First-principles data

Li$_3$YNp$_2$Se$_6$ [C2/m, no. 12] by r2SCAN → VBM offset between the two spin channels 1.54 eV, spin splitting between the conduction band edges 0.41 eV
Bi$_2$CdRhO$_6$ [R3, no. 146] by r2SCAN → V$_{zz}$ at the Cd nucleus 6.58 ×10²¹ V/m², EFG asymmetry (Cd) 0.00, V$_{zz}$ at the Rh nucleus 1.02 ×10²¹ V/m², EFG asymmetry (Rh) 0.00
6H-CdI$_2$ [P-3m1, no. 164] by r2SCAN → r2SCAN E$_g$ w/o SOC 2.64 eV; vs experiment: CdI2 (phase not stated): band gap = 3.1 eV (bulk)
Ni$_2$GaGe$_3$ [C222$_1$, no. 20] by r2SCAN → resistivity–mean free path product along the worst axis 30.7 ×10⁻¹⁶ Ω m²
Au$_8$Zn$_2$Sn [C2/m, no. 12] by r2SCAN → mean atomic volume 18.1 A^3/atom
TlCuPS$_3$ [P2$_1$/c, no. 14] by r2SCAN + SOC → hole-band spin splitting 0.00 meV, VB spin-splitting coefficient α 0.00 eV Å, conduction band spin-splitting energy 0.00 meV, conduction-band spin-splitting coefficient α 0.00 eV Å
Mg$_3$Pd$_7$ [C2/m, no. 12] by r2SCAN → mean ε2 over 800–2500 nm (interband only, no Drude term) 34
Fe$_2$V$_2$O$_7$ [C2/m, no. 12] by HSE06 → calculated minimum vertical gap between the valence and conduction bands 1.38 eV
Pa$_2$CrCo$_3$P$_4$ [P-4m2, no. 115] by r2SCAN → ΔH$_f$ -0.92 eV/atom
BiGaRh$_2$S$_6$ [P2$_1$/m, no. 11] by r2SCAN → elastic constant C$_{46}$ -4.2 GPa
CrCo$_2$Ir [Cmcm, no. 63] by r2SCAN → net spin moment 0.24 μB/atom
BaSrGeO$_4$ [P2$_1$2$_1$2$_1$, no. 19] by r2SCAN → V$_{zz}$ at the Ba nucleus -10.0 ×10²¹ V/m², EFG asymmetry (Ba) 0.43, Ba quadrupolar coupling constant C$_Q$ (absolute value) 57.0 MHz, position of the highest-frequency peak in the barium NQR spectrum 29.4 MHz, V$_{zz}$ at the Sr nucleus 4.24 ×10²¹ V/m², EFG asymmetry (Sr) 0.56
Sc$_4$RhPt$_2$ [R-3m, no. 166] by r2SCAN (remark: metallic, and in good metals electrons carry most of the heat) → B/G ratio 2.34, longitudinal wave speed c$_L$ 4.81 km/s, transverse sound velocity 2.51 km/s, mean sound velocity v$_m$ 2.81 km/s, Debye temperature θ$_D$ 312 K, κ$_{ph}$,min 0.76 W m-1 K-1
Li$_2$TeO$_4$ [P4$_1$22, no. 91] by HSE06 → calculated minimum vertical gap between the valence and conduction bands 4.43 eV, calculated band-gap energy (incl. SOC) 4.43 eV, calculated direct band gap with SOC 4.43 eV
Ba$_2$CuTaO$_6$ [Fm-3m, no. 225] by r2SCAN → ΔH$_f$ -2.60 eV/atom
Ba2Au2AsP [P-6m2] by r2SCAN+rVV10 → mean atomic volume 26.2 A^3/atom